cubic copper (Cu) (Fm3̄m), zinc impurity atom on the (100) facet, Zn incorporated in the step-edge row by replacing one Cu, Zn–Zn spacing 7.6 Å along the step, steps running along [011] between 11.4 Å terraces on non-reconstructed vicinal (9 1̄ 1) by PBEsol (remark: converged only to about 0.04 eV) -> change in work function (Φ − Φ_clean) -0.04 eV